First-principles data

Q: What does r2SCAN meta-GGA give for the (20-1) surface of Ru2O5 [C2/c] (ending in O (out of 5 O) over half a plane of Ru, 4 O (out of 5 O) and 2 Ru)?
A: The moment within spheres of topmost atoms (Ru) is 0.50 μB.

Task: estimate the r2SCAN meta-GGA result for the (100) surface of V3Co20B6 [Fm-3m] (ending in half a plane of V over B).
Answer: moment within spheres of topmost atoms (V) 1.46 μB and moment within spheres of topmost atoms (Co) 1.72 μB

Task: estimate the r2SCAN meta-GGA result for a (010)-oriented orthorhombic titanium surface [Cmcm] (top layer Ti, then Ti and Ti).
Answer: moment within spheres of topmost atoms (Ti) 0.80 μB

Task: estimate the r²SCAN+U result for a (001)-oriented monoclinic Fe(BF4)F surface [C2/c] (top layer a half-occupied layer of Fe, then F).
Answer: moment within spheres of topmost atoms (Fe) 3.37 μB

Task: estimate the r2SCAN meta-GGA result for a (111)-oriented orthorhombic Co2AlB2 surface [Cmmm] (top layer B, then Co).
Answer: moment within spheres of topmost atoms (Co) 0.46 μB

Q: What does r2SCAN meta-GGA give for a (100)-oriented monoclinic NiRh2Se4 surface [C2/m] (top layer a half-occupied layer of Ni, then 2 Se)?
A: The moment within spheres of topmost atoms (Ni) is 1.06 μB.

Q: What does r²SCAN+U give for a (110)-oriented orthorhombic barium nickel tetrafluoride surface [Cmc21] (top layer F, then Ba)?
A: The moment within spheres of topmost atoms (Ni) is 1.70 μB.

Q: What does r2SCAN meta-GGA give for a (010)-oriented orthorhombic MnAsS surface [Pmn21] (top layer S, then Mn)?
A: The moment within spheres of topmost atoms (Mn) is 3.37 μB.

Q: What does r2SCAN meta-GGA give for the (101) surface of Ba2Nd2Cu2Ti2O11 [P4/mmm] (ending in half a plane of Nd over CuO2) (remark: 4f moments left out)?
A: The moment within spheres of topmost atoms (Cu) is 0.53 μB.

Task: estimate the r2SCAN meta-GGA result for a (110)-oriented tetragonal BiFeO4 surface [I41md] (top layer 2 O, then BiFe).
Answer: moment within spheres of topmost atoms (Fe) 2.74 μB

Task: estimate the r2SCAN meta-GGA result for the (010) surface of Zr2Cr4Si5 [Ibam] (ending in Si over Cr).
Answer: moment within spheres of topmost atoms (Cr) 2.70 μB

Task: estimate the r2SCAN meta-GGA result for the (001) facet of vanadium(IV) oxide(B) [C2/m] (top layer O, then V).
Answer: moment within spheres of topmost atoms (V) 0.26 μB